Formula; Space group; Case; Functional; Surface energy [J m-2]
Pb3Sn2SeTe4; I4/mmm; (100) surface, 8.9 Å film; LDA; 0.36
YVO3; Pnma; (001) surface, 10.4 Å film; PET-OMat-S (machine-learned potential); 1.39